Compound & System & Method & Remark & Shortest distance from the molecule's Hf to an inhibitor's H [Å] & Height of the precursor's Hf above the undisturbed layer's top heavy atom [Å] & Net Bader charge of the adsorbed molecule [e] \\
\hline
bare Cu(111) slab & HfCl4 adsorbed on a full inhibitor layer of butylphosphonic acid (bound by BuPO3H2 → PC4H10O3* + ½ H2; 5.4 per nm²), less one molecule per cell,, 1.48 nm² cell & r²SCAN+rVV10 & the adsorbed precursor has a lower state, perhaps behind a barrier; the reference layer relaxed to a lower form & 3.20 & 2.9 & 0.01 \\
bare Ru(0001) slab & tetrakis(dimethylamido)hafnium adsorbed on a full inhibitor layer of HCOOH (bound by HCOOH → CHO2* + ½ H2; 7.6 per nm²), 1.57 nm² cell & r²SCAN+rVV10 & - & 2.96 & 3.8 & 0.05 \\